Within r2SCAN+rVV10, an isolated slab with 6 metal-atom layers built from bulk P21/c ZrO2 in the (-111) orientation (bare, doped with 1 La for Zr and 1 F for O per 44 Å² cell, dopants in the outermost cation layer) (remark: not checked against measurements) is found to have a La substitution energy, hexagonal La2O3 and HF consumed and monoclinic ZrO2 and H2O produced of -2.371 eV per La and a change in the vacuum level difference across the slab relative to the undoped slab (surface closer to the dopants minus surface farther away) of -0.77 eV.

Within r2SCAN+rVV10, the band of the O-H stretch of weakly hydrogen-bonded OH bonded to two Al (one mode per cell) at the reacting site before the step O-MoCl4* + H2O → O-MoCl3(OH)* + HCl (earlier: MoCl5 binds at O-H and loses Cl as HCl) on hydroxylated α-Al2O3(0001) surface with 15.3 bridging OH groups per nm² (1.4 nm² cell) is found to have a bond length averaged over the stretching bonds of 0.963 Å, a longitudinal Cartesian force constant between the bonded atoms of 47.9 eV/Å² and a H···Cl hydrogen-bond length of 2.37 Å.

As_Se in zincblende ZnSe (F-43m) (net spin 1 μB at charge 0 and 0 μB at charge -1) was studied in HSE06 + one-dimensional multiphonon theory (remark: the carrier changes its orbital on the way; from an extrapolated curve; near or past the s-wave limit, so it only shows fast capture; such values missed their lab check badly, and real capture can be far faster), where its hole trapping cross-section at 300 K, direct multiphonon mechanism, trap charge -1 before capture equals 8.8e-14 cm², its hole trapping cross-section at 150 K, direct multiphonon mechanism, trap charge -1 before capture equals 5.9e-14 cm², its hole trapping cross-section at 450 K, direct multiphonon mechanism, trap charge -1 before capture equals 1e-13 cm², its direct multiphonon rate coefficient for hole capture at T = 300 K into the defect with initial charge q = -1 equals 1.1e-06 cm³/s and its thermal activation energy of σp near 300 K, hole capture by the defect in charge state -1 equals 0.01 eV.

A surface Rh atom (bonded to H and 9 Rh; level with the adsorbate-free surface's top heavy atom) beside the adsorbed product of the step SiH2Cl* → SiH2* + Cl* (earlier: SiH2Cl2 dissociates at its bond to Cl) on pristine Rh(111) (coverage 1.01 per nm²) was studied in PBEsol ΔSCF on r2SCAN+rVV10 geometries (remark: its lab check passed, but had no case like this; the product may have lower forms), where its Rh 3d5/2 binding energy (referenced to the Fermi level, calibrated to one measured line) equals 306.65 eV and its Rh 3d5/2 relative binding energy (substrate line set to zero) equals -0.57 eV.

Within PBE0-D3(BJ) on r2SCAN+rVV10 geometries, the reaction La-O + H2 → La-H + H-O of one molecule with one La-O bond in La2O3 with an amorphous structure (at one 2.86 Å bond picked as typical, with the attacked La bonded to 8 O, and the leaving O to 4 La at angles of 92°, 93° and 159° to the bond) (remark: the same calculation in r2SCAN+rVV10 missed its lab check on reaction energies; a learned potential made the glass; other bonds change too; the search is unsure in glasses with a metal; the molecule falls apart with no barrier) is found to have a ΔrE relative to the infinitely separated molecule and glass, negative if exoergic of 0.20 eV.

Within r2SCAN + transition-state theory with a kT/h prefactor, an In dangling bond (backed by two P and one O) near the interface of Al2O3 on In-terminated InP(001) (0.4 Å into the InP from interface 2, the lower cation-terminated (001) face of InP against Al2O3, total charge 0, reaction: In-H → H in one of that atom's back bonds) (remark: one path at one site in one model; the bonds that change differ from those named; not checked against measurements) is found to have a log10 of the ZPE-corrected forward rate constant in s⁻¹ at 125 °C of -1.7 and a log10 of the ZPE-corrected forward rate constant in s⁻¹ at 400 °C of 4.5.

Within r2SCAN, an O atom (bonded to 1 Ga and 3 Zn; 3.15 Å from the defect) at interstitial H (charge +1; as a hydroxyl; nearest metals Zn at 2.3 Å, Zn at 2.4 Å, Ga at 2.5 Å, Zn at 2.8 Å and Zn at 3.0 Å) in amorphous gallium zinc oxide with an atomic Ga:Zn ratio of 1:2 (remark: not checked against measurements; a learned potential made the glass; without the cell's charged background, about 0.2 eV higher per unit of positive charge; with the core hole its sign may differ) is found to have an initial-state O 1s core-level shift (CLS) from the mean O binding energy in the defect-free film of 0.01 eV and a ΔEB(O 1s, initial state) with respect to the same site in the defect-free cell of -0.03 eV.

Within r2SCAN+rVV10//rev-vdW-DF2, the reaction Al(CH3)2Cl* → Al(CH3)2* + Cl* on Al-terminated NiAl(100) (remark: the same calculation in rev-vdW-DF2 missed its lab check; it probably has a faster way to split) is found to have an intrinsic activation energy of the surface step, from the adsorbed reactant of 0.19 eV and a transition-state level on the energy profile, with the gas-phase reactant as zero of -1.96 eV.

Within ωB97M-V//ωB97X-D3(BJ), the gas-phase reaction TaF5 + CH3CH2OH → Ta(CH3CH2O)F4 + HF (remark: this method missed its lab check on activation energies; the saddle lies below the separated products) is found to have an enthalpy barrier at 298 K with respect to the free reactants on the singlet potential energy surface of -16.7 kJ/mol.

the decomposition of surface-bound Al(C2H5)Cl to surface-bound AlCl and C2H5 on aluminum-terminated Ni2Al3(10-11) was studied in rev-vdW-DF2 (remark: this method missed its lab check; the barrier may be too low, as DFT didn't follow the whole path), where its intrinsic activation energy of the surface step, from the adsorbed reactant equals 0.36 eV.

TiO2 (P42/mnm) (rutile-type structure, in shear on (001) along [010], other stresses relaxed) was studied in RPBE (remark: not checked against measurements; in r2SCAN an instability sets in before the peak), where its engineering shear strain γm corresponding to the stress maximum equals 31.5 %.

The reaction O-GaMe2* + MeNH2 → O-GaMe(NHMe)* + CH4 (co-reactant's ligand exchange; following O-H* + GaMe3 → O-GaMe2* + CH4; the grafted Ga is bonded to one O and one OH of the surface) on α-cristobalite SiO2(101) slab with 4.9 single Si–OH groups per square nanometer of surface (1.63 nm² cell) was studied in HSE06-D3(BJ)//r2SCAN+rVV10 with a CCSD(T) cluster correction (remark: not checked against measurements; includes a rearrangement of the surface), where its pre-reaction adsorption energy (negative = energetically favorable) equals -1.23 eV.